We ran r2SCAN+rVV10 on ZnCN2 (zinc cyanamide) [I-42d] and found that its static relative permittivity is 6.8. We ran r2SCAN+D4 on ICl3 (iodine trichloride) [P-1] and found that its static relative permittivity is 6.2.